Computed values

[HSE06 ΔSCF on r2SCAN+rVV10 geometries] bare, unpassivated (0001) surface of the α polymorph of Al2O3, O atom (bonded to C, and to Al of the surface) of intact adsorbed CF3COOH, adsorbed at an areal density of 0.73/nm² (remark: not checked against measurements; at best metastable, as a reacted form is lower; a bond of the surface opens): O 1s BE shift (reference: O attached to C in CF3COOH vapor) = -2.97 eV
[LAK ΔSCF on r2SCAN geometries] amorphous mixed oxide of indium, gallium and zinc in the atomic proportions 2:1:1, O atom (neighbours Zn at 1.90 Å (which has 4 O), Zn at 1.96 Å (4 O), In at 2.15 Å (5 O), In at 2.51 Å (6 O); 2.7 Å from the defect) at an O vacancy holding one H (charge +1; as H on metal; the missing O was bonded to 3 In and 1 Zn; nearest metals In at 1.9 Å, In at 2.5 Å, Zn at 2.6 Å, In at 2.7 Å and In at 3.3 Å) (remark: not checked against measurements; a learned potential made the glass; includes a lasting rearrangement of the glass; without the cell's charged background, about 0.2 eV higher per unit of positive charge): ΔEB(O 1s) with respect to the pristine-film O average = 0.08 eV
[HSE06 ΔSCF on r2SCAN geometries] amorphous mixed oxide of indium, gallium and zinc in the atomic proportions 1:3:2, O atom (of a hydroxyl; neighbours Ga at 1.92 Å (which has 5 O), In at 2.18 Å (5 O); H at 0.980 Å; 0.98 Å from the defect) at interstitial H (charge +1; as a hydroxyl; nearest metals Ga at 2.5 Å, In at 2.6 Å, Zn at 2.7 Å, Ga at 2.9 Å and Ga at 3.3 Å) (remark: a learned potential made the glass; without the cell's charged background, about 0.2 eV higher per unit of positive charge): ΔEB(O 1s) with respect to the pristine-film O average = 1.28 eV
[r2SCAN ΔSCF on HSE06 geometries] amorphous SiO2 on amorphous InGaZnO4 (model 2), O atom (bonded to 1 H at 0.97 Å, 2 Ga at 1.87 to 2.27 Å and 1 Zn at 2.17 Å; bonded to the added H; 5.0 Å into the amorphous InGaZnO4 from the interface) at interstitial H (charge +1; 5.0 Å into the amorphous InGaZnO4 from the interface) in a stack (remark: atoms' shifts narrowly missed their lab check; one small model of the interface; includes a wider rearrangement of the stack): XPS binding-energy shift of O 1s from the same atom's defect-free value = 1.71 eV
[r2SCAN ΔSCF on r2SCAN+rVV10 geometries] hydroxylated anatase TiO2(001) surface (4.7 terminal OH/nm²), O atom (in ClMoO2; bonded to Mo; accepting an H bond from O) of the adsorbed product of the step O-H* + MoO2Cl2 → O-MoO2Cl* + HCl, adsorbed at an areal density of 0.78/nm² (remark: not checked against measurements; the real surface's full reconstruction is left out; the product may have lower forms): O 1s BE shift (reference: O attached to Mo in MoO2Cl2 vapor) = -1.38 eV, initial-state contribution to the O 1s core-level shift relative to O bonded to Mo in gas-phase MoO2Cl2 = 0.12 eV, final-state relaxation contribution to the O 1s chemical shift from oxygen bonded to molybdenum in the free MoO2Cl2 molecule = -1.50 eV
[HSE06 ΔSCF on r2SCAN geometries] InGaZnO4 in the amorphous state, O atom (neighbours Zn at 2.04 Å (which has 4 O), In at 2.08 Å (5 O), Zn at 2.09 Å (4 O), In at 2.11 Å (5 O); 2.75 Å from the defect) at an O vacancy (charge 0; the missing O was bonded to 2 In and 1 Zn; nearest metals Zn at 1.7 Å, In at 1.8 Å, In at 2.2 Å, Zn at 2.7 Å and Zn at 3.1 Å) (remark: not checked against measurements; a learned potential made the glass): ΔEB(O 1s) with respect to the pristine-film O average = -0.39 eV
[PBEsol ΔSCF on HSE06 geometries] amorphous-Al2O3/β-Ga2O3(-201) stack, mean line of the regular O atoms inside the amorphous Al2O3 in a stack (remark: one small model of the interface; the glass has partly ordered; includes this model's interface dipole): O 1s core-electron binding energy (CEBE) minus its mean inside the β-Ga2O3 = 0.10 eV
[r2SCAN ΔSCF on HSE06 geometries] HfO2/SiO2 on Si0.75Ge0.25(001) pseudomorphically strained to Si, O atom (bonded to 2 Si at 1.61 to 1.62 Å with an angle of 137°; 4.0 Å from the defect's centre; 2.1 Å into the amorphous SiO2 from the SiO2/HfO2 interface nearest the channel's upper face) at interstitial H (charge -1; 2.2 Å into the amorphous SiO2 from the Si0.75Ge0.25/SiO2 interface at the channel's upper face) in a stack (remark: atoms' shifts narrowly missed their lab check; one small model of the interface; the alloy is an ordered stand-in; includes a wider rearrangement of the stack; atoms move off their sites): XPS binding-energy shift of O 1s from the same atom's defect-free value = -0.11 eV
[PBEsol ΔSCF on HSE06 geometries] SiO2 on Si(111), O atom (bonded to 2 Si at 1.60 to 1.66 Å with an angle of 150°; 3.7 Å from the defect's centre; 0.9 Å into the amorphous SiO2 from the interface) at a Si dangling bond (backed by three Si, a centre of the Pb family) (charge -1; 0.3 Å into the Si from the interface) in a stack (remark: atoms' shifts narrowly missed their lab check; one small model of the interface): O 1s binding energy shift relative to the average inside the defect-free amorphous SiO2 = -1.28 eV, initial-state part of ΔEB(O 1s) w.r.t. the mean EB of interior sites in amorphous SiO2 with the defect absent = -0.24 eV, final-state term in ΔEB(O 1s), taking the interior mean of the defect-free amorphous SiO2 as zero = -1.04 eV
[LAK ΔSCF on r2SCAN geometries] amorphous In2O3, O atom (of a hydroxyl; neighbours In at 2.19 Å (which has 5 O), In at 2.24 Å (7 O), In at 2.28 Å (6 O); H at 1.004 Å; 1.0 Å from the defect) at interstitial H (charge -1; as a hydroxyl; nearest metals In at 2.4 Å, In at 2.5 Å, In at 2.6 Å, In at 2.8 Å and In at 3.1 Å) (remark: a learned potential made the glass; the structure isn't a minimum in HSE06; metals trap two of the electrons, and in HSE06 such forms are almost never as stable as charge +1; includes a lasting rearrangement of the glass; without the cell's charged background, about 0.2 eV higher per unit of positive charge): ΔEB(O 1s) with respect to the pristine-film O average = 1.37 eV
[PBEsol ΔSCF on r2SCAN+rVV10 geometries] NH2-terminated AlN(0001) with NH3 replacing NH2 on one in four of the top Al atoms, O atom (in CHO2, which has no bond to the surface; bonded to C; accepting 2 H bonds from N; one of 2 alike) of reacted HCOOH (split into CHO2 (with no bond to the surface) and H (on N)), adsorbed at an areal density of 1.00/nm² (remark: not checked against measurements; the slab has an unscreened polarization field; other products may be lower): O 1s BE shift (reference: O attached to C in HCOOH vapor) = -4.06 eV
[r2SCAN ΔSCF] zinc-blende Si0.5Ge0.5 (space group F-43m), O–P defect pair (O_i–P_Ge), an ordered alloy, charge -1, atom: O with 2 Si at 1.72 to 1.73 Å, part of the defect (remark: such values missed their lab check; one k-point can split like atoms by about 0.3 eV): ΔEB(O 1s) relative to O_i (q = 0) = -0.86 eV, initial-state component of the O 1s XPS chemical shift, referenced to the oxygen interstitial in the 0 charge state = -0.57 eV, final-state contribution to the O 1s core-level shift relative to interstitial O in charge state 0 = -0.29 eV
[r2SCAN ΔSCF on HSE06 geometries] SiO2/4H-SiC(1-100), O atom (bonded to 2 Si at 1.63 to 1.65 Å with an angle of 124°; 0.3 Å into the amorphous SiO2 from the interface) in a stack (remark: atoms' shifts narrowly missed their lab check; one small model of the interface): ΔBE(O 1s) vs. the amorphous SiO2 interior mean = -0.64 eV
[HSE06 ΔSCF on r2SCAN geometries] alpha-quartz SiO2, H–Sn defect pair (H_i–Sn_Si), charge -1, atom: O with 1 H at 0.99 Å and 1 Si at 1.58 Å, 1.0 Å from the defect (remark: such values missed their lab check): O 1s core-level shift relative to the perfect crystal = -2.02 eV
[HSE06 ΔSCF] a-HfO2 on a-InGa3Zn2O8, O atom (bonded to 1 Zn at 2.06 Å and 3 Hf at 2.15 to 2.20 Å; 4.7 Å from the defect's centre; 2.6 Å into the amorphous HfO2 from the interface) at an O vacancy (charge +2; 5.8 Å into the amorphous HfO2 from the interface) in a stack (remark: atoms' shifts narrowly missed their lab check; one small model of the interface; includes this model's interface dipole): O 1s binding energy shift relative to the average inside the defect-free amorphous InGa3Zn2O8 = 0.16 eV
[HSE06 ΔSCF] layer of (100)-oriented o-Hf0.5Zr0.5O2 with an amorphous SiO2 underlayer, O atom (bonded to 1 Si at 1.70 Å, 1 Zr at 2.06 Å and 1 Hf at 2.20 Å; 2.2 Å from the defect's centre; 0.1 Å into the amorphous SiO2 from the interface) at an O vacancy (charge -2; 0.3 Å into the orthorhombic Hf0.5Zr0.5O2 from the interface) in a stack (remark: atoms' shifts narrowly missed their lab check; one small model of the interface; the alloy is an ordered stand-in; includes this model's interface dipole): core-level O 1s binding-energy shift (relative to the mean line inside the orthorhombic Hf0.5Zr0.5O2 without the defect) = -0.62 eV
[r2SCAN ΔSCF on HSE06 geometries] La-doped HfO2/SiO2/Si(001), O atom (bonded to 2 Si at 1.62 Å with an angle of 151°; 2.7 Å into the amorphous SiO2 from the Si/SiO2 interface at the channel's upper face) in a stack (remark: atoms' shifts narrowly missed their lab check; one small model of the interface): O 1s XPS chemical shift referenced to the mean line in the interior of the amorphous SiO2 above the channel = -0.07 eV
[HSE06 ΔSCF on r2SCAN geometries] amorphous mixed oxide of indium, gallium and zinc in the atomic proportions 2:3:1, O atom (neighbours Ga at 1.90 Å (which has 5 O), Ga at 2.01 Å (5 O), In at 2.17 Å (6 O), Ga at 2.19 Å (5 O); 2.4 Å from the defect) at an O vacancy (charge +2; the missing O was bonded to 1 In and 2 Ga; nearest metals In at 2.1 Å, Ga at 2.3 Å, Ga at 2.5 Å, Ga at 2.6 Å and Ga at 3.5 Å) (remark: not checked against measurements; a learned potential made the glass; without the cell's charged background, about 0.2 eV higher per unit of positive charge): ΔEB(O 1s) with respect to the pristine-film O average = 0.02 eV
[r2SCAN ΔSCF on HSE06 geometries] In-terminated InP(001) capped with HfO2, O atom (bonded to 3 Hf at 2.11 to 2.38 Å and 1 In at 2.14 Å; 1.5 Å into the amorphous HfO2 from the interface) in a stack (remark: atoms' shifts narrowly missed their lab check; one small model of the interface): ΔBE(O 1s) vs. the amorphous HfO2 interior mean = 0.11 eV
[r2SCAN ΔSCF on r2SCAN+rVV10 geometries] clean Mo(110), O atom (bonded to C and Si) of intact adsorbed Si(OEt)4, adsorbed at an areal density of 0.89/nm² (remark: not checked against measurements; partly dissociated, with a bond stretched by over 18%; the hole is probably overscreened in this small cell): core-level O 1s binding-energy shift (relative to O bonded to C and Si in gaseous Si(OEt)4, after adding the adsorbate-free surface's work function) = -0.70 eV, final-state (screening) part of the O 1s shift (relative to O bonded to C and Si in gaseous Si(OEt)4, after adding the adsorbate-free surface's work function) = -1.92 eV
[r2SCAN ΔSCF] wurtzite ZnO, F at the O position (F_O), charge +1, atom: O with 4 Zn at 1.93 to 1.99 Å, 3.2 Å from the defect (remark: such values missed their lab check): O 1s core-level shift relative to the perfect crystal = 0.54 eV, initial-state contribution to the O 1s core-level shift relative to the perfect crystal = 0.53 eV, ΔEB(O 1s) due to final-state effects (vs. the pristine host) = 0.01 eV
[HSE06 ΔSCF] Si4O5N2 on Si(001), O atom (bonded to 2 Si at 1.59 to 1.76 Å with an angle of 162°; 2.2 Å from the defect's centre; 2.5 Å into the amorphous Si4O5N2 from the interface) at interstitial H (charge -1; 4.2 Å into the amorphous Si4O5N2 from the interface) in a stack (remark: atoms' shifts narrowly missed their lab check; one small model of the interface): O 1s binding energy shift relative to the average inside the defect-free amorphous Si4O5N2 = -1.79 eV
[r2SCAN ΔSCF on r2SCAN+rVV10 geometries] (2×2)-O_hcp/Ru(0001) at θ_O = 0.25, O atom (bonded to C, and to Ru of the surface) of intact adsorbed COS, adsorbed at an areal density of 0.99/nm² (remark: not checked against measurements; partly dissociated, with a bond stretched by over 18%; at best metastable, as a reacted form is lower): ΔEB(O 1s) relative to C-bonded O in COS gas with the surface's pre-adsorption work function added = -4.71 eV, O 1s CLS in the initial-state approximation, relative to O bonded to C in gas-phase COS, after addition of the adsorbate-free slab's work function = -0.83 eV, final-state effect on the O 1s core-electron binding energy shift from O bonded to C in gaseous COS, with energy scales aligned by adding the adsorbate-free surface's work function = -3.88 eV
[r2SCAN ΔSCF on HSE06 geometries] a-Al2O3 on a-InGaZnO4, O atom (bonded to 3 Al at 1.80 to 1.91 Å; 1.9 Å from the defect's centre; 5.2 Å into the amorphous Al2O3 from the interface) at an O vacancy with added 2 F (charge 0; 5.6 Å into the amorphous Al2O3 from the interface) in a stack (remark: atoms' shifts narrowly missed their lab check; one small model of the interface): XPS binding-energy shift of O 1s from the same atom's defect-free value = 0.59 eV